α-cristobalite SiO₂(101) slab with 4.9 single Si–OH groups per square nanometer of surface, reaction O-Zr(NEtMe)3* + H2 → O-ZrH(NEtMe)2* + HNEtMe (co-reactant's ligand exchange; following O-H* + Zr(NEtMe)4 → O-Zr(NEtMe)3* + HNEtMe; the grafted Zr is bonded to one O and one OH of the surface), periodic cell with a 1.63 nm² cross section by r2SCAN+rVV10 (remark: this method missed its lab check on barriers; a barrierless path may exist) => barrier height ΔE‡ referenced to the adsorbed reactant state 0.97 eV, saddle-point energy relative to the reactant asymptote 0.88 eV, E(TS) − E(adsorbed products) 0.48 eV, effective barrier with desorption included (largest climb from any state to a later one along the reaction path) 1.46 eV